According to DFT (r2SCAN), B at the F position in fluorite calcium fluoride (remark: the spin is unsure; a lower state may be missing) has a number of unpaired electrons (q = +4) of 0.0.
According to DFT (r2SCAN), interstitial Mo in B-Ta2O5 in C2/c (remark: the spin is unsure; a lower state may be missing) has a number of unpaired electrons (q = +6) of 0.0, a number of unpaired electrons (q = +5) of 1, a number of unpaired electrons (q = +4) of 2, a number of unpaired electrons (q = +3) of 3, a number of unpaired electrons (q = +2) of 2 and a number of unpaired electrons (q = +1) of 1.
At the r2SCAN+rVV10 level, the Cr interstitial in ZB indium arsenide (remark: a lower state may be missing) shows a number of unpaired electrons (q = +2) of 4, a number of unpaired electrons (q = +1) of 5, a Cr site-projected magnetic moment inside the PAW augmentation sphere, defect charge +2 of 3.46 Bohr magnetons and a Cr site-projected magnetic moment inside the PAW augmentation sphere, defect charge +1 of 3.68 Bohr magnetons.
According to DFT (r2SCAN), the C interstitial in corundum-type gallium(III) oxide (remark: the spin is unsure; a lower state may be missing) has a number of unpaired electrons (q = +4) of 0.0, a number of unpaired electrons (q = +2) of 0.0, a number of unpaired electrons (q = -1) of 1, a number of unpaired electrons (q = -2) of 0.0 and a C site-projected magnetic moment inside the PAW augmentation sphere, defect charge -1 of 0.28 Bohr magnetons.
At the r2SCAN+rVV10 level, interstitial Pd in zinc-blende InP in F-43m (remark: the spin is unsure; a lower state may be missing) shows a number of unpaired electrons (q = +1) of 1, a number of unpaired electrons (q = 0) of 0.0 and a Pd site-projected magnetic moment inside the PAW augmentation sphere, defect charge +1 of 0.20 Bohr magnetons.
According to DFT (r2SCAN), Re at the Hf position in hafnia in Pca2₁, No. 29 (remark: the spin is unsure) has a number of unpaired electrons (q = -3) of 0.0, a Re site-projected magnetic moment inside the PAW augmentation sphere, defect charge +2 of 0.80 Bohr magnetons, a Re site-projected magnetic moment inside the PAW augmentation sphere, defect charge +1 of 1.63 Bohr magnetons, a Re site-projected magnetic moment inside the PAW augmentation sphere, defect charge 0 of 2.49 Bohr magnetons, a Re site-projected magnetic moment inside the PAW augmentation sphere, defect charge -1 of 1.77 Bohr magnetons and a Re site-projected magnetic moment inside the PAW augmentation sphere, defect charge -2 of 0.92 Bohr magnetons.
According to DFT (r2SCAN), Ag on Si's site in α-quartz SiO2 in P3221 (remark: the spin is unsure) has a number of unpaired electrons (q = +2) of 3, a number of unpaired electrons (q = 0) of 1, a number of unpaired electrons (q = -1) of 0.0, a number of unpaired electrons (q = -2) of 1, a number of unpaired electrons (q = -3) of 0.0 and an Ag site-projected magnetic moment inside the PAW augmentation sphere, defect charge +2 of 0.44 Bohr magnetons.
According to DFT (r2SCAN), substitutional Re in diamond cubic silicon (remark: the spin is unsure) has a number of unpaired electrons (q = +1) of 2, a number of unpaired electrons (q = 0) of 1, a number of unpaired electrons (q = -1) of 0.0, a Re site-projected magnetic moment inside the PAW augmentation sphere, defect charge +1 of 1.58 Bohr magnetons and a Re site-projected magnetic moment inside the PAW augmentation sphere, defect charge 0 of 0.81 Bohr magnetons.
According to DFT (r2SCAN), Ge at the Al position in ordered Ga₀.₁₂₅Al₀.₈₇₅N in Cm, No. 8 (an ordered alloy, on the 4b site with 4 N neighbours at a mean 1.89 Å) has a number of unpaired electrons (q = +1) of 0.0, a number of unpaired electrons (q = 0) of 1 and a number of unpaired electrons (q = -1) of 0.0.
According to DFT (r2SCAN), the Si interstitial in indium gallium zinc oxide in R3m, No. 160 (remark: the spin is unsure; a lower state may be missing) has a number of unpaired electrons (q = +2) of 0.0.
At the DFT (r2SCAN) level, Fe at the Sr position in cubic STO shows a number of unpaired electrons (q = +2) of 4, a number of unpaired electrons (q = +1) of 5, a number of unpaired electrons (q = 0) of 4, a number of unpaired electrons (q = -1) of 3, a Fe site-projected magnetic moment inside the PAW augmentation sphere, defect charge +2 of 3.36 Bohr magnetons and a Fe site-projected magnetic moment inside the PAW augmentation sphere, defect charge +1 of 4.04 Bohr magnetons.
At the DFT (r2SCAN) level, Na at the Sn position in rutile tin dioxide in P4₂/mnm, No. 136 (remark: the spin is unsure) shows a number of unpaired electrons (q = 0) of 1, a number of unpaired electrons (q = -1) of 2, a number of unpaired electrons (q = -2) of 1, a number of unpaired electrons (q = -3) of 0.0, a Na site-projected magnetic moment inside the PAW augmentation sphere, defect charge 0 of 0.00 Bohr magnetons and a Na site-projected magnetic moment inside the PAW augmentation sphere, defect charge -1 of 0.00 Bohr magnetons.
According to DFT (r2SCAN), Se at the O position in rocksalt magnesium oxide (remark: the spin is unsure) has a number of unpaired electrons (q = +4) of 0.0, a number of unpaired electrons (q = +2) of 2, a number of unpaired electrons (q = +1) of 1, a number of unpaired electrons (q = 0) of 0.0, a Se site-projected magnetic moment inside the PAW augmentation sphere, defect charge +2 of 0.57 Bohr magnetons and a Se site-projected magnetic moment inside the PAW augmentation sphere, defect charge +1 of 0.33 Bohr magnetons.
At the DFT (r2SCAN) level, interstitial B in zinc-blende GaAs in F-43m (remark: the spin is unsure; a lower state may be missing) shows a number of unpaired electrons (q = +1) of 0.0, a number of unpaired electrons (q = 0) of 1, a number of unpaired electrons (q = -1) of 0.0 and a B site-projected magnetic moment inside the PAW augmentation sphere, defect charge 0 of 0.12 Bohr magnetons.
According to DFT (r2SCAN), Ga at the Al position in Al₇BN₈ in Cm, No. 8 (an ordered alloy, on the 4b site with 4 N neighbours at a mean 1.90 Å) has a number of unpaired electrons (q = +2) of 0.0, a number of unpaired electrons (q = +1) of 1, a number of unpaired electrons (q = 0) of 0.0 and a Ga site-projected magnetic moment inside the PAW augmentation sphere, defect charge +1 of -0.01 Bohr magnetons.
At the DFT (r2SCAN) level, the Mo interstitial in rutile (titanium dioxide) (remark: the spin is unsure; a lower state may be missing; the guest may have taken a host atom's site) shows a number of unpaired electrons (q = +5) of 1.
At the DFT (r2SCAN) level, the Cu interstitial in ferroelectric lithium niobate in R3c, No. 161 (remark: the spin is unsure; a lower state may be missing; the guest may have taken a host atom's site) shows a number of unpaired electrons (q = +4) of 1, a number of unpaired electrons (q = +3) of 2, a number of unpaired electrons (q = +2) of 1, a number of unpaired electrons (q = +1) of 0.0, a Cu site-projected magnetic moment inside the PAW augmentation sphere, defect charge +4 of 0.44 Bohr magnetons and a Cu site-projected magnetic moment inside the PAW augmentation sphere, defect charge +3 of 0.95 Bohr magnetons.
According to DFT (r2SCAN), the P interstitial in zincblende aluminum arsenide in F4̄3m, No. 216 (remark: the spin is unsure; a lower state may be missing) has a number of unpaired electrons (q = 0) of 1 and a number of unpaired electrons (q = -1) of 0.0.
At the DFT (r2SCAN) level, P at the O position in α-aluminum oxide shows a number of unpaired electrons (q = +7) of 0.0, a number of unpaired electrons (q = +5) of 0.0, a number of unpaired electrons (q = +4) of 1, a number of unpaired electrons (q = +3) of 0.0, a number of unpaired electrons (q = +1) of 0.0 and a number of unpaired electrons (q = 0) of 1.
At the DFT (r2SCAN) level, interstitial Ru in bixbyite In2O3 in Ia-3 (remark: the spin is unsure; a lower state may be missing) shows a number of unpaired electrons (q = +5) of 3, a number of unpaired electrons (q = +4) of 2, a number of unpaired electrons (q = +3) of 1, a number of unpaired electrons (q = +2) of 0.0, a Ru site-projected magnetic moment inside the PAW augmentation sphere, defect charge +5 of 1.94 Bohr magnetons and a Ru site-projected magnetic moment inside the PAW augmentation sphere, defect charge +4 of 1.48 Bohr magnetons.
According to DFT (r2SCAN), Ta at the Mg position in sellaite (magnesium fluoride) (remark: the spin is unsure) has a number of unpaired electrons (q = +3) of 0.0, a number of unpaired electrons (q = +2) of 1, a number of unpaired electrons (q = +1) of 2, a number of unpaired electrons (q = 0) of 3, a Ta site-projected magnetic moment inside the PAW augmentation sphere, defect charge +2 of 0.78 Bohr magnetons and a Ta site-projected magnetic moment inside the PAW augmentation sphere, defect charge +1 of 1.51 Bohr magnetons.
At the r2SCAN+rVV10 level, interstitial Fe in h-BN in P63/mmc (remark: a lower state may be missing) shows a number of unpaired electrons (q = +1) of 3, a number of unpaired electrons (q = 0) of 2, a Fe site-projected magnetic moment inside the PAW augmentation sphere, defect charge +1 of 2.88 Bohr magnetons and a Fe site-projected magnetic moment inside the PAW augmentation sphere, defect charge 0 of 2.07 Bohr magnetons.
According to DFT (r2SCAN), Sb at the Ta position in LiNbO3-type lithium tantalate has a number of unpaired electrons (q = +1) of 1, a number of unpaired electrons (q = 0) of 0.0 and a number of unpaired electrons (q = -2) of 0.0.
According to DFT (r2SCAN), Ir on Zn's site in wurtzite ZnO in P63mc (remark: the spin is unsure) has a number of unpaired electrons (q = +3) of 0.0, a number of unpaired electrons (q = +2) of 1, a number of unpaired electrons (q = +1) of 2, a number of unpaired electrons (q = 0) of 3, an Ir site-projected magnetic moment inside the PAW augmentation sphere, defect charge +2 of 0.61 Bohr magnetons and an Ir site-projected magnetic moment inside the PAW augmentation sphere, defect charge +1 of 1.32 Bohr magnetons.
According to DFT (r2SCAN), the Zn interstitial in cubic boron arsenide in F4̄3m, No. 216 (remark: a lower state may be missing; the spin is unsure) has a number of unpaired electrons (q = +2) of 0.0, a number of unpaired electrons (q = +1) of 1, a number of unpaired electrons (q = 0) of 0.0 and a Zn site-projected magnetic moment inside the PAW augmentation sphere, defect charge +1 of 0.14 Bohr magnetons.
According to DFT (r2SCAN), Fe at the In position in ordered In₀.₁₂₅Al₀.₈₇₅N in Cm, No. 8 (an ordered alloy) has a number of unpaired electrons (q = +1) of 4, a number of unpaired electrons (q = 0) of 5, a number of unpaired electrons (q = -1) of 4, a Fe site-projected magnetic moment inside the PAW augmentation sphere, defect charge +1 of 3.36 Bohr magnetons, a Fe site-projected magnetic moment inside the PAW augmentation sphere, defect charge 0 of 3.89 Bohr magnetons and a Fe site-projected magnetic moment inside the PAW augmentation sphere, defect charge -1 of 3.40 Bohr magnetons.
At the DFT (r2SCAN) level, Ru on W's site in WO3 in P21/c (remark: the spin is unsure) shows a number of unpaired electrons (q = +2) of 0.0, a number of unpaired electrons (q = +1) of 1, a number of unpaired electrons (q = 0) of 2, a number of unpaired electrons (q = -1) of 3, a number of unpaired electrons (q = -2) of 2 and a Ru site-projected magnetic moment inside the PAW augmentation sphere, defect charge +1 of 0.53 Bohr magnetons.
At the DFT (r2SCAN) level, Ge at the Hf position in ordered Hf₀.₅Zr₀.₅O₂ in P1̄, No. 2 (an ordered alloy) shows a number of unpaired electrons (q = +2) of 0.0, a number of unpaired electrons (q = +1) of 1, a number of unpaired electrons (q = 0) of 0.0 and a number of unpaired electrons (q = -2) of 0.0.
At the DFT (r2SCAN) level, In at the Zr position in zirconium dioxide in Pca2₁, No. 29 shows a number of unpaired electrons (q = +1) of 0.0, a number of unpaired electrons (q = 0) of 1 and a number of unpaired electrons (q = -1) of 0.0.
At the DFT (r2SCAN) level, Ir at the Zr position in zircon-type ZrSiO₄ (remark: the spin is unsure) shows a number of unpaired electrons (q = +2) of 1, a number of unpaired electrons (q = +1) of 0.0, a number of unpaired electrons (q = 0) of 1, a number of unpaired electrons (q = -1) of 0.0, a number of unpaired electrons (q = -3) of 0.0 and an Ir site-projected magnetic moment inside the PAW augmentation sphere, defect charge +2 of 0.45 Bohr magnetons.
According to r2SCAN+rVV10, Hf at the W position in tungstenite (tungsten disulfide) in P6₃/mmc, No. 194 (remark: the spin is unsure) has a number of unpaired electrons (q = 0) of 0.0, a number of unpaired electrons (q = -1) of 1, a number of unpaired electrons (q = -2) of 0.0 and a Hf site-projected magnetic moment inside the PAW augmentation sphere, defect charge -1 of 0.07 Bohr magnetons.
According to DFT (r2SCAN), Zn at the Si position in hafnon (hafnium silicate) (remark: the spin is unsure) has a number of unpaired electrons (q = 0) of 2, a number of unpaired electrons (q = -1) of 1 and a number of unpaired electrons (q = -2) of 0.0.